DFT results

* Na<sub>2</sub>CeYSe<sub>4</sub> [C2/m]: PW91 maximum atom-resolved spin moment 0.873 Bohr magnetons
* Ti<sub>2</sub>RuAl<sub>3</sub> [I-4m2]: PBEsol lattice constant a 4.025 Å, c-axis lattice parameter 22.67 Å